DFT results

r2SCAN+rVV10 gives TiS2 (P63/mmc) an average Ti Bader charge of 1.86 e and an average S Bader charge of -0.93 e.
r2SCAN meta-GGA gives hexagonal Co6MoNb (P-6m2, hexagonal) an average Nb Bader charge of 1.23 e, an average Mo Bader charge of 0.72 e and an average Co Bader charge of -0.32 e.
r2SCAN meta-GGA predicts that tetragonal Al4Ir3Rh (I4/mmm, tetragonal) has an average Rh Bader charge of -1.70 e, an average Ir Bader charge of -2.44 e and an average Al Bader charge of 2.25 e.
r2SCAN meta-GGA gives tetragonal ordered Mg0.25Zn0.75Al3 (P4/mmm, tetragonal) an average Mg Bader charge of 1.55 e, an average Zn Bader charge of -0.57 e and an average Al Bader charge of 0.01 e.
r2SCAN meta-GGA gives orthorhombic Ga6Zr5Sc5 (Amm2, orthorhombic) an average Sc Bader charge of 1.42 e, an average Zr Bader charge of 1.02 e and an average Ga Bader charge of -2.04 e.
r2SCAN meta-GGA gives cubic AlPtNiZr (F-43m, cubic) an average Zr Bader charge of 1.72 e, an average Ni Bader charge of -0.79 e, an average Pt Bader charge of -2.42 e and an average Al Bader charge of 1.50 e.
r2SCAN meta-GGA predicts that rhombohedral Ni8YLa3 (R3m, rhombohedral) has an average La Bader charge of 1.11 e, an average Y Bader charge of 1.51 e and an average Ni Bader charge of -0.60 e.
r2SCAN+rVV10 predicts that triclinic C20H26Cl4F2N8P4 (P-1, triclinic) has an average C Bader charge of 0.18 e, an average H Bader charge of 0.05 e, an average P Bader charge of 3.50 e, an average N Bader charge of -1.87 e, an average Cl Bader charge of -0.63 e and an average F Bader charge of -0.70 e.